Calculated properties

Task: estimate the PBE0-D3(BJ)//ωB97X-D3(BJ) result for the gas-phase ligand exchange MoCp2Cl2 + Al(CH3)3 → Mo(CH3)Cp2Cl + Al(CH3)2Cl (remark: not checked against measurements).
Answer: 298 K reaction enthalpy -49.3 kJ mol⁻¹

Task: estimate the r2SCAN-D4//ωB97X-D3(BJ) result for the vapor-phase conversion of RhCl(CO)₂ into RhCl₃(CO)₂ via Cl₂ oxidative addition (remark: the same calculation in ωB97M-V missed its lab check on transition metals' reaction enthalpies).
Answer: 298 K reaction enthalpy -169.4 kJ mol⁻¹

Task: estimate the PW6B95-D3(BJ)//ωB97X-D3(BJ) result for the gas-phase ligand exchange Rh(EtCp)(CO)2 + AlCl3 → RhCl(CO)2 + Al(EtCp)Cl2 (remark: not checked against measurements).
Answer: 298 K reaction enthalpy 136.2 kJ mol⁻¹

Task: estimate the PBE0-D3(BJ)//ωB97X-D3(BJ) result for the gas-phase insertion SiF4 + SiF2 → SiF3SiF3.
Answer: 298 K reaction enthalpy -127.4 kJ mol⁻¹

Q: What does PBE0-D3(BJ)//ωB97X-D3(BJ) give for the homogeneous gas-phase protolytic reaction between WCl<sub>5</sub>I and HI producing WCl<sub>4</sub>I<sub>2</sub> and HCl (remark: the same calculation in ωB97M-V missed its lab check on transition metals' reaction enthalpies)?
A: The 298 K reaction enthalpy is 1.6 kJ mol⁻¹.

Task: estimate the r2SCAN-D4//ωB97X-D3(BJ) result for the gas-phase ligand-exchange reaction ScBr<sub>3</sub> + SiCl<sub>4</sub> → ScBr<sub>2</sub>Cl + SiBrCl<sub>3</sub> (remark: not checked against measurements).
Answer: 298 K reaction enthalpy 8.3 kJ mol⁻¹

Task: estimate the PW6B95-D3(BJ)//ωB97X-D3(BJ) result for the gas-phase ligand exchange Mo(N(CH3)2)4 + Si2H6 → MoH(N(CH3)2)3 + CH3N(CH3)SiH2SiH3 (remark: not checked against measurements).
Answer: 298 K reaction enthalpy 45.3 kJ mol⁻¹

Q: What does PBE0-D3(BJ)//ωB97X-D3(BJ) give for the homogeneous gas-phase protolytic reaction between Nb(CH<sub>3</sub>O)<sub>3</sub>F<sub>2</sub> and CH<sub>3</sub>OH producing Nb(CH<sub>3</sub>O)<sub>4</sub>F and HF (remark: the same calculation in ωB97M-V missed its lab check on transition metals' reaction enthalpies)?
A: The 298 K reaction enthalpy is 26.5 kJ mol⁻¹.

Task: estimate the ωB97M-V//ωB97X-D3(BJ) result for the gas-phase reaction between Zn(C<sub>2</sub>H<sub>5</sub>)<sub>2</sub> and atomic O yielding Zn(CH<sub>3</sub>CH)(C<sub>2</sub>H<sub>5</sub>) and OH by abstraction.
Answer: 298 K reaction enthalpy -33.5 kJ mol⁻¹, Gibbs free energy of the products relative to the reactants at 100 °C and 1 bar -48.3 kJ mol⁻¹, Gibbs free energy of the products relative to the reactants at 200 °C and 1 bar -52.3 kJ mol⁻¹, Gibbs free energy of the products relative to the reactants at 300 °C and 1 bar -56.3 kJ mol⁻¹ and Gibbs free energy of the products relative to the reactants at 400 °C and 1 bar -60.4 kJ mol⁻¹

Task: estimate the PW6B95-D3(BJ)//ωB97X-D3(BJ) result for the homogeneous gas-phase protolytic reaction between SiF<sub>4</sub> and CH<sub>3</sub>C(O)OH producing SiF<sub>3</sub>OC(CH<sub>3</sub>)(O) and HF.
Answer: 298 K reaction enthalpy 50.8 kJ mol⁻¹

Q: What does PW6B95-D3(BJ)//ωB97X-D3(BJ) give for the gas-phase ligand exchange TaH(CH3)2Cl2 + BH3 → TaH2(CH3)Cl2 + BH2CH3 (remark: not checked against measurements)?
A: The 298 K reaction enthalpy is -8.5 kJ mol⁻¹.

Q: What does r2SCAN-D4//ωB97X-D3(BJ) give for the gas-phase ligand exchange WH2Cp2 + SiH2I2 → WHCp2I + SiH3I (remark: not checked against measurements)?
A: The 298 K reaction enthalpy is -3.9 kJ mol⁻¹.

Task: estimate the PW6B95-D3(BJ)//ωB97X-D3(BJ) result for the gas-phase ligand exchange Pt(CH<sub>3</sub>)<sub>2</sub>(cod) + BCl<sub>3</sub> → Pt(CH<sub>3</sub>)(cod)Cl + BCl<sub>2</sub>CH<sub>3</sub> (cod: 1,5-cyclooctadiene) (remark: not checked against measurements).
Answer: 298 K reaction enthalpy -63.9 kJ mol⁻¹

Task: estimate the PW6B95-D3(BJ)//ωB97X-D3(BJ) result for the gas-phase protolytic release of cyclopentadiene from CpRu(CO)2Et by CH<sub>3</sub>CH<sub>2</sub>OH, leaving Ru(CH<sub>3</sub>CH<sub>2</sub>O)(C<sub>2</sub>H<sub>5</sub>)(CO)<sub>2</sub> (remark: the same calculation in ωB97M-V missed its lab check on transition metals' reaction enthalpies).
Answer: 298 K reaction enthalpy 165.8 kJ mol⁻¹

Q: What does PW6B95-D3(BJ)//ωB97X-D3(BJ) give for the gas-phase reaction between SiH<sub>3</sub>N(CH<sub>3</sub>)<sub>2</sub> and atomic F yielding SiH<sub>2</sub>N(CH<sub>3</sub>)<sub>2</sub> and HF by abstraction?
A: The 298 K reaction enthalpy is -194.3 kJ mol⁻¹.

Q: What does PW6B95-D3(BJ)//ωB97X-D3(BJ) give for the gas-phase addition reaction Rh[MeC(NMe)2](CO)<sub>2</sub> + CH<sub>4</sub> → RhH[MeC(NMe)2](CH<sub>3</sub>)(CO)<sub>2</sub> (Me-amd: N,N'-dimethylacetamidinate) (remark: the same calculation in ωB97M-V missed its lab check on transition metals' reaction enthalpies)?
A: The 298 K reaction enthalpy is 114.5 kJ mol⁻¹.

Task: estimate the r2SCAN-D4//ωB97X-D3(BJ) result for the gas-phase ligand exchange ZnCl2 + Al(N(CH3)2)3 → Zn(N(CH3)2)Cl + Al(N(CH3)2)2Cl (remark: not checked against measurements).
Answer: 298 K reaction enthalpy 28.5 kJ mol⁻¹

Q: What does PBE0-D3(BJ)//ωB97X-D3(BJ) give for the gas-phase protolysis Pt(CH3)(NH2)2Cp + NH3 → Pt(NH2)3Cp + CH4 (remark: the same calculation in ωB97M-V missed its lab check on transition metals' reaction enthalpies; a ground state's spin is unsure)?
A: The 298 K reaction enthalpy is 32.3 kJ mol⁻¹.

Task: estimate the ωB97M-V//ωB97X-D3(BJ) result for gas-phase protolytic ligand exchange between SnCl<sub>4</sub> and (CH<sub>3</sub>)<sub>3</sub>CNH<sub>2</sub> forming Sn((CH<sub>3</sub>)<sub>3</sub>CNH)Cl<sub>3</sub> and HCl.
Answer: 298 K reaction enthalpy 53.8 kJ mol⁻¹, Gibbs free energy of the products relative to the reactants at 100 °C and 1 bar 59.6 kJ mol⁻¹, Gibbs free energy of the products relative to the reactants at 200 °C and 1 bar 61.7 kJ mol⁻¹, Gibbs free energy of the products relative to the reactants at 300 °C and 1 bar 63.8 kJ mol⁻¹ and Gibbs free energy of the products relative to the reactants at 400 °C and 1 bar 65.8 kJ mol⁻¹

Task: estimate the PBE0-D3(BJ)//ωB97X-D3(BJ) result for the vapor-phase conversion of IrCl₃ into Ir(SiH₃)₂Cl₃ via Si₂H₆ oxidative addition (remark: the same calculation in ωB97M-V missed its lab check on transition metals' reaction enthalpies; a species has a lower, rearranged form; strong spin-orbit coupling is left out).
Answer: 298 K reaction enthalpy -165.3 kJ mol⁻¹

Task: estimate the PBE0-D3(BJ)//ωB97X-D3(BJ) result for the homogeneous gas-phase protolytic reaction between Si(OCH<sub>3</sub>)<sub>3</sub>(OH) and H<sub>2</sub>O producing Si(OCH<sub>3</sub>)<sub>2</sub>(OH)<sub>2</sub> and CH<sub>3</sub>OH.
Answer: 298 K reaction enthalpy 2.4 kJ mol⁻¹

Task: estimate the ωB97M-V//ωB97X-D3(BJ) result for the gas-phase ligand exchange VCl4 + BH3 → VHCl3 + BH2Cl (remark: not checked against measurements).
Answer: 298 K reaction enthalpy 21.5 kJ mol⁻¹, Gibbs free energy of the products relative to the reactants at 100 °C and 1 bar 5.6 kJ mol⁻¹, Gibbs free energy of the products relative to the reactants at 200 °C and 1 bar 1.4 kJ mol⁻¹, Gibbs free energy of the products relative to the reactants at 300 °C and 1 bar -2.8 kJ mol⁻¹ and Gibbs free energy of the products relative to the reactants at 400 °C and 1 bar -7.0 kJ mol⁻¹

Task: estimate the PW6B95-D3(BJ)//ωB97X-D3(BJ) result for the Al(C<sub>2</sub>H<sub>4</sub>)(C<sub>2</sub>H<sub>5</sub>)<sub>2</sub> + NH<sub>3</sub> abstraction channel of the gas-phase Al(C<sub>2</sub>H<sub>5</sub>)<sub>3</sub> + NH<sub>2</sub> reaction.
Answer: 298 K reaction enthalpy -96.1 kJ mol⁻¹

Q: What does r2SCAN-D4//ωB97X-D3(BJ) give for the gas-phase protolysis Rh(acac)(cod) + CH3CH(CH3)OH → Rh(CH3CH(CH3)O)(cod) + Hacac (Hacac: acetylacetone (enol), acac: acetylacetonate, cod: 1,5-cyclooctadiene) (remark: the same calculation in ωB97M-V missed its lab check on transition metals' reaction enthalpies)?
A: The 298 K reaction enthalpy is 117.9 kJ mol⁻¹.